Calculated properties

Mn_Ni substitutional defect at the Σ9 (221)[1-10] symmetric tilt GB in NiAl (CsCl type), solute coverage of one atom per 0.74 nm² by GGA-PBEsol (remark: not checked against measurements; the cut leaves faces that lie above the crystal's plain ones) => change in Griffith work of interfacial separation per solute atom (Rice-Wang, negative if embrittling), solute at the energetically preferred site on either fracture surface -0.08 eV
Mo_Cu substitutional defect at the (112) symmetric [1-10]-tilt grain boundary in θ-CuAl2, solute coverage of one atom per 0.83 nm² by RPBE (remark: not checked against measurements; the fracture surfaces are metastable) => Rice-Wang change in cleavage work per impurity atom (negative when embrittling), impurity left in place on cleavage 0.89 eV